{"compound": "bare (111)-oriented copper surface", "system": "surface Cu atom (bonded to 9 Cu, and to N of the adsorbate; 0.3 Å above the adsorbate-free surface's top heavy atom) beside intact adsorbed SiMe3(NMe2), at a coverage of 1.14/nm²", "method": "r²SCAN on r²SCAN+rVV10 geometries", "Q_Bader of Cu (ground state) [e]": 0.14, "QTAIM charge of Cu in the presence of the core hole, including the hole's charge [e]": 0.63}